Simulation summary

HSE06 on r2SCAN geometries predicts that a Ga atom (bonded to 4 O; 3.92 Å from the defect) at an O vacancy (charge 0; the missing O was bonded to 1 In, 1 Ga and 1 Zn; nearest metals In at 1.7 Å, Zn at 2.0 Å, Ga at 2.1 Å, Zn at 2.8 Å and Ga at 3.1 Å) in melt-quenched amorphous InGaZnO4 (quench rate 3 K/ps) (remark: such values missed their lab check; a learned potential made the glass; it may ionize in a larger cell) has a quadrupole interaction constant C_Q of the ⁷¹Ga nucleus of -18.1 MHz. HSE06 on r2SCAN geometries gives a Ga atom (bonded to 5 O; to 4 O without the defect; 2.33 Å from the defect) at interstitial H (charge -1; as a hydroxyl; nearest metals Ga at 2.3 Å, In at 2.4 Å, Ga at 2.6 Å, Zn at 2.6 Å and In at 2.6 Å) in amorphous multicomponent oxide with In, Ga and Zn cations in a mole ratio of 1:2:1 (remark: such values missed their lab check; a learned potential made the glass; metals trap two of the electrons, and in HSE06 such forms are almost never as stable as charge +1; includes a lasting rearrangement of the glass) a quadrupole interaction constant C_Q of the ⁷¹Ga nucleus of 15.8 MHz. DFT (r2SCAN) gives a Ga atom (bonded to 4 O; 2.66 Å from the defect) at an O vacancy holding one H (charge +1; as H on metal; the missing O was bonded to 1 In, 1 Ga and 1 Zn; nearest metals Zn at 1.8 Å, In at 2.2 Å, Ga at 2.7 Å, Zn at 3.3 Å and Zn at 3.7 Å) in amorphous multicomponent oxide with In, Ga and Zn cations in a mole ratio of 1:3:2 (remark: such values missed their lab check; a learned potential made the glass) a quadrupole interaction constant C_Q of the ⁷¹Ga nucleus of 18.7 MHz and an EFG asymmetry parameter η of 0.59. LAK on r2SCAN geometries predicts that a Ga atom (bonded to 5 O; 3.35 Å from the defect) at an O vacancy holding one H (charge +1; as H on metal; the missing O was bonded to 3 Ga; nearest metals Ga at 1.7 Å, Ga at 2.0 Å, Ga at 2.0 Å, Ga at 2.9 Å and Ga at 3.1 Å) in amorphous Ga2O3 (remark: such values missed their lab check; a learned potential made the glass) has a quadrupole interaction constant C_Q of the ⁷¹Ga nucleus of 21.2 MHz. DFT (r2SCAN) predicts that a Ga atom (bonded to 4 O; 3.23 Å from the defect) at an O vacancy (charge 0; the missing O was bonded to 2 In and 1 Ga; nearest metals Ga at 1.5 Å, In at 1.7 Å, In at 2.7 Å, Ga at 3.1 Å and Ga at 3.2 Å) in non-crystalline In-Ga oxide of metal composition In:Ga = 1:1 (remark: such values missed their lab check; a learned potential made the glass) has a quadrupole interaction constant C_Q of the ⁷¹Ga nucleus of 20.3 MHz and an EFG asymmetry parameter η of 0.47.